According to RPBE ΔSCF on r²SCAN+rVV10 geometries, a surface Ru atom (bonded to 9 Ru, and to C of the adsorbate; 0.1 Å above the adsorbate-free surface's top heavy atom) beside reacted CoCp(CO)2 (split into C6H5CoO (on Ru) and CO (on Ru)) on clean (0001) surface of ruthenium (coverage 0.99 per nm²) (remark: its lab check passed, but had no case like this; other products may be lower) has a Ru 3d5/2 core-level binding energy (CLBE, Fermi-level reference, aligned to one measured peak) of 279.93 eV and a Ru 3d5/2 core-level shift with respect to the substrate line of -0.07 eV.
At the RPBE ΔSCF on r²SCAN+rVV10 geometries level, a surface Ru atom (bonded to 6 Al and 4 Ru, and to N of the adsorbate; 0.2 Å above the adsorbate-free surface's top heavy atom; one of 2 alike) beside intact adsorbed Zr(NMe2)4 on clean (110) surface of RuAl (coverage 1.00 per nm²) (remark: its lab check passed, but had no case like this; its calibration, in a metal, may not carry over) shows a Ru 3d5/2 core-level binding energy (CLBE, Fermi-level reference, aligned to one measured peak) of 279.00 eV.